DFT results

With r²SCAN, we obtain for the (010) face of monoclinic Pd6AuSb2 (palladium gold antimonide) [No. 12] (slab thickness = 4.1 Å) a work function φ of 4.79 eV.